Calculated properties

At the r2SCAN ΔSCF on r2SCAN+rVV10 geometries level, a C atom (bonded to 3 H and N; one of 2 alike) of intact adsorbed 1,3-dimethylimidazol-2-ylidene on TiO2(001) (anatase, hydroxylated, terminal OH at 4.7 nm⁻²) (0.78 nm⁻² coverage) (remark: not checked against measurements; the real surface's full reconstruction is left out; at best metastable, as a reacted form is lower) shows a core-level C 1s binding-energy shift (relative to C bonded to 3 H and N in gaseous IMe) of -0.35 eV, an initial-state part of the C 1s shift (relative to C bonded to 3 H and N in gaseous IMe) of 0.94 eV and a final-state (screening) part of the C 1s shift (relative to C bonded to 3 H and N in gaseous IMe) of -1.29 eV.

According to RPBE, a 5-atom Re cluster on bare cubic TaN(100), distorted (unreacted with the surface) (remark: the same calculation in r2SCAN+rVV10 missed its lab check; rests on an intact structure that is metastable against reacting with the surface; a soft, vacancy-free slab, unlike the real crystal; the flat form isn't level) has an energy of the heaped or upright form less the flat-lying form of -0.87 eV.

At the r2SCAN+rVV10 level, a surface O atom (bonded to H and 2 Zr; donating an H bond to O; 0.1 Å above the adsorbate-free surface's top heavy atom) beside reacted EtOH (split into C2H5O (on Zr) and H (on O)) on pristine (001) facet of m-ZrO2 (0.93 nm⁻² coverage) (remark: the surface is metastable, as it has a lower form; other products may be lower) shows a bond length O-H of 0.97 Å, a shortest bond length O-Zr of 2.09 Å, a longest bond length O-Zr of 2.22 Å and a hydrogen-bond length from H to its acceptor (donated to O) of 1.98 Å.

According to HISS + transition-state theory with r2SCAN prefactors, H_i defect in amorphous In-Ga-Sn oxide, cation ratio In:Ga:Sn = 4:1:1 (model 2 (155 atoms/cell)) (remark: a learned potential made the glass; the activation energy is too high, to judge by measurements on In-Ga-Zn oxides) has an activation energy of the defect's diffusivity (charge +1, 100 to 400 °C) of 1.20 eV and a log10 of the diffusivity's Arrhenius prefactor in cm²/s (charge +1, 100 to 400 °C) of -2.0.